At the RPBE//rev-vdW-DF2 level, C2H4* → CH2CH* + H* on Rh(211) (remark: not checked against measurements) shows a ΔE_rxn (species adsorbed separately) of 0.04 eV.

According to optB88-vdW//rev-vdW-DF2, the surface reaction CH3CH(CH2)O_ads → CH3CH(CH)O_ads + H_ads on C54-type TiSi2(131) terminated by both Si and Ti atoms (axis convention a < b < c) (remark: not checked against measurements) has a ΔE_rxn (species adsorbed separately) of 0.40 eV.

According to r²SCAN+rVV10, the etch step *OH + *OH → *O + H2O(g) (H2O forming from OH and a neighbouring OH; once the site has reacted with 2 HBr) on bare α-Al2O3(0001) (1.37 nm² cell) (remark: not checked against measurements; the initial surface may have a lower form; the product is barely a minimum) has a reaction energy (to the adsorbed products, before desorption) of 1.51 eV.

According to r²SCAN+rVV10, the etch step *WO2 + *F → WO2F(g) (the W is an adatom, and takes F from the terrace) on (110) surface of tungsten carrying 0.9 F per nm² on the terrace (1.13 nm^2 surface supercell) (remark: not checked against measurements) has a reaction energy with the adsorbed products as the final state of -0.16 eV.

At the optB88-vdW//rev-vdW-DF2 level, the elementary step SiCl2I* + * → SiClI* + Cl* on NbSi2(10-12) with Si termination (remark: not checked against measurements) shows a ΔE_rxn (species adsorbed separately) of -0.23 eV.

At the HSE06-D3(BJ)//r²SCAN+rVV10 level, the reaction O-H* + HfCp2Me2 → O-Hf(C5H5)Me2* + CpH (HfCp2Me2 = bis(cyclopentadienyl)dimethylhafnium) at a full inhibitor layer of trimethoxy(propyl)silane (bound by Si(nPr)(OMe)3 + H* → SiC5H13O2* + CH4O; 2.5 per nm²), less one molecule per cell, on amorphous HfO2 with 6.7 OH per nm² (1.19 nm² cell) (remark: not checked against measurements; one patch of a glass that a learned potential made) shows a reaction energy before product desorption, relative to the separated reactants of -0.08 eV and a reaction energy including product desorption, relative to the separated reactants of 0.17 eV.

According to optB88-vdW//rev-vdW-DF2, the elementary step CH3NH2* + * → CH3NH* + H* on RuAl(100) with Al termination (remark: not checked against measurements; the program warned about an electronic state) has a ΔE_rxn (species adsorbed separately) of -0.39 eV.

At the r²SCAN+rVV10 level, the reaction MoCp2H2 → C10H11Mo* + H* (by C-H scission; MoCp2H2 = bis(cyclopentadienyl)dihydridomolybdenum) at a full inhibitor layer of acetylacetone (enol) (bound by Hacac → C5H7O2* + ½ H2; 3.3 per nm²), less one molecule per cell, on clean Mo(110) (simulation cell cross-section 1.54 nm²) (remark: not checked against measurements) shows a reaction energy before product desorption, relative to the separated reactants of 0.68 eV.

At the optB88-vdW//rev-vdW-DF2 level, the reaction CH3CH* → CH2CH* + H* on Ir(111) (remark: not checked against measurements) shows a ΔE_rxn (species adsorbed separately) of -0.26 eV.

According to PBE0-D3(BJ) on r²SCAN+rVV10 geometries, the reaction Si-O + H2O → Si-OH + H-O of one molecule with one Si-O bond in borophosphosilicate glass (Si28B6P4O75, B:P:Si = 3:2:14) (for cleavage of one 1.62 Å bond selected for a low transition-state energy, where the attacked Si has 4 O neighbors and the departing O has 2 Si neighbors, with an Si–O–Si angle of 144°) (remark: the same calculation in r2SCAN+rVV10 missed its lab check on reaction energies; the glass is a bond-switching model) has a reaction energy relative to the gas-phase molecule and the pristine glass (negative = exothermic) of -0.33 eV.

According to RPBE//r²SCAN+rVV10, the reaction HfCp(NMe2)3 → C11H22HfN3* + H* (by C-H scission, with the H going to the surface's N; HfCp(NMe2)3 = (cyclopentadienyl)tris(dimethylamido)hafnium) on TiN (100), bare (simulation cell cross-section 1.16 nm²) (remark: not checked against measurements) has a ΔE_rxn (separated reactants → adsorbed products, surface annealed) of 2.57 eV.

At the optB88-vdW//rev-vdW-DF2 level, the acac* → CH3CCHC(CH3)O* + O* step on the Al/Rh-terminated (110) facet of RhAl (acac: acetylacetonate) (remark: not checked against measurements) shows a ΔE_rxn (species adsorbed separately) of -0.17 eV.